DFT (LDA) run on CaMg8Al4 (C2/m), neutral Mg interstitial, 26-atom cell finished: mean density of states in a window of roughly ±0.4 eV centred on EF = 0.374 states/eV per atom
OFR2 run on SrAu₄Sb (F4̄3m) finished: mean density of states in a window of roughly ±0.4 eV centred on EF = 0.351 states/eV per atom
DFT (LDA) run on Si₆C (R3m) finished: mean density of states in a window of roughly ±0.4 eV centred on EF = 0.106 states/eV per atom
SG4 run on Ti₆C₂NO₃ (C2/m), neutral C vacancy defect, 36-atom supercell finished: mean density of states in a window of roughly ±0.4 eV centred on EF = 0.484 states/eV per atom
DFT-PBEsol run on iron monosilicide (Pm3̄m), Co-on-Fe substitution, substituted fraction x = 1/16 finished: mean density of states in a window of roughly ±0.4 eV centred on EF = 0.490 states/eV per atom, spin polarization around the Fermi energy = 13.39 %, total spin magnetic moment of the cell = 1.242 μ_B, largest atomic spin magnetic moment = 0.430 μ_B
WC run on ScNbPd6 (P4/mmm) finished: mean density of states in a window of roughly ±0.4 eV centred on EF = 0.477 states/eV per atom
DFT (LDA) run on ordered Sn₀.₁₂₅Si₀.₈₇₅ (P2₁/m) finished: mean density of states in a window of roughly ±0.4 eV centred on EF = 0.123 states/eV per atom
DFT-PBEsol run on Ti₄ZnGa₁₁ (P4mm) finished: mean density of states in a window of roughly ±0.4 eV centred on EF = 0.311 states/eV per atom
vdW-DF3-opt2 run on ordered Hf₁.₅Zr₁.₅C₂N (P3̄m1) finished: mean density of states in a window of roughly ±0.4 eV centred on EF = 0.194 states/eV per atom
GAM run on Cu₁₄ZnIn (P4/mmm) finished: mean density of states in a window of roughly ±0.4 eV centred on EF = 0.280 states/eV per atom
DFT (r2SCAN) run on MnFe₄B₂P (Fmmm), Re-on-Mn substitution, substituted fraction x = 1/4 finished: mean density of states in a window of roughly ±0.4 eV centred on EF = 0.541 states/eV per atom, spin polarization around the Fermi energy = -30.27 %, total spin magnetic moment of the cell = 42.79 μ_B, largest atomic spin magnetic moment = 2.859 μ_B
SG4 run on Fr₂KCdF₆ (I4/m) finished: mean density of states in a window of roughly ±0.4 eV centred on EF = 0.634 states/eV per atom
DFT (r2SCAN) run on Co₂NiAl (P4/mmm), Sn-on-Al substitution, substituted fraction x = 1/8 finished: mean density of states in a window of roughly ±0.4 eV centred on EF = 0.714 states/eV per atom, spin polarization around the Fermi energy = -58.11 %, total spin magnetic moment of the cell = 24.75 μ_B, largest atomic spin magnetic moment = 1.703 μ_B
DFT-PBEsol run on Sc₆ZnAl₅ (Cmmm), neutral N interstitial defect, 36-atom supercell finished: mean density of states in a window of roughly ±0.4 eV centred on EF = 0.486 states/eV per atom
r2SCAN+SOC run on La₃IrNi₂Sn₃ (P31m), neutral Ir-on-La antisite, 27-atom supercell finished: mean density of states in a window of roughly ±0.4 eV centred on EF = 0.514 states/eV per atom
MVS run on Ti₆N₅ (C2/m), neutral N vacancy defect (site 2 of 3), 33-atom supercell finished: mean density of states in a window of roughly ±0.4 eV centred on EF = 0.446 states/eV per atom
rVV10 run on LaCr₂Si₂C (P4/mmm), Sb-on-Cr substitution, substituted fraction x = 1/8 finished: mean density of states in a window of roughly ±0.4 eV centred on EF = 0.630 states/eV per atom, spin polarization around the Fermi energy = 4.50 %, total spin magnetic moment of the cell = 3.702 μ_B, largest atomic spin magnetic moment = 0.847 μ_B
hybrid DFT (HSE06) run on V₅RuSi₂ (P4̄m2), Ge-on-Si substitution, substituted fraction x = 1/8 finished: mean density of states in a window of roughly ±0.4 eV centred on EF = 0.375 states/eV per atom
hybrid DFT (HSE06) run on CaPd2Sn (P63/mmc), Zn substituting for Sn, 1 in 8 finished: mean density of states in a window of roughly ±0.4 eV centred on EF = 0.385 states/eV per atom
hybrid DFT (HSE06) run on Pd₅Sn₇ (I4mm) finished: mean density of states in a window of roughly ±0.4 eV centred on EF = 0.301 states/eV per atom
optB88-vdW run on TiSi₄TaC₆ (P3m1), neutral C vacancy defect (site 4 of 6), 48-atom supercell finished: mean density of states in a window of roughly ±0.4 eV centred on EF = 0.225 states/eV per atom
DFT-PBEsol run on Nb₆MoSn (Pm3̄) finished: mean density of states in a window of roughly ±0.4 eV centred on EF = 0.743 states/eV per atom
N12 run on CoCu₂Al₂ (R3m) finished: mean density of states in a window of roughly ±0.4 eV centred on EF = 0.654 states/eV per atom, spin polarization around the Fermi energy = -28.99 %, largest atomic spin magnetic moment = 0.867 μ_B
DFT-PBEsol run on W₅Mo₂C₇ (P6̄m2), Zr-on-W substitution (site 1 of 3), 20% Zr-doped finished: mean density of states in a window of roughly ±0.4 eV centred on EF = 0.313 states/eV per atom